Computed values

Q: What does r2SCAN+rVV10 give for amorphous GeSiSe (atomic ratio Ge:Si:Se = 8:36:56) (remark: a learned potential made the glass; this method failed its lab check; its conductivities tend to be low)?
A: The Allen-Feldman thermal conductivity at 300 K is 0.175 W/mK and the Dth at 300 K is 0.138 mm²/s.